Simulation summary

We ran DFT (PBE) on Sr₂AgGaO₄ in P4/mmm (applied [110]–[001] shear of +1.5%) and found that its avg. NN distance r_NN is 2.145 Å, its smallest first-neighbour distance of gallium is 1.924 Å and its longest Ga bond length in the first coordination shell is 1.924 Å.

When lithium iodate in P6₃ is calculated with DFT (PBE), the calculated E_g (direct) is 2.845 eV.

We ran DFT (PBEsol) on InAlSb₂ in P3m1 and found that its hole conductivity effective mass (directional harmonic mean) is 0.083 m₀, its G_Hill is 23.99 GPa, its aggregate Young's modulus Y (VRH) is 61.68 GPa, its stiffness matrix element C11 is 82.95 GPa and its stiffness matrix element C12 is 33.94 GPa.

We ran CHGNet 0.3.0+D3(BJ) (machine-learned potential) on YScAlN₃ in I4mm (at p = 3 GPa) and found that its average volume per atom is 11.5 Å³ per atom.